orthorhombic RbTe in Pbam, +1.6% uniaxial strain along [100] | MACE-MPA-0 (machine-learned potential) | volume per atom 43.4 Å^3/atom